[SevenNet-0 (machine-learned potential)] CuGaO2 (space group P3m1): shear modulus (Hill average) = 18.14 GPa, Young's modulus (Hill average) = 51.62 GPa, elastic constant C11 = 146.3 GPa, elastic constant C12 = 106.8 GPa, elastic constant C13 = 87.03 GPa, elastic constant C33 = 150.3 GPa